{"formula": "Cl atom loss from gaseous ZrClBr to form ZrBr", "xc": "ωB97M-V//ωB97X-D3(BJ)", "remark": "not checked against measurements; a ground state's spin is unsure", "bond cleavage energy at 0 K [eV]": 5.35}